First-principles data

1. Ni2InSbO6 (space group R3): r2SCAN density 6.77 g/cm³, energy above competing phases 5 meV/atom, cohesive energy 4.63 eV/atom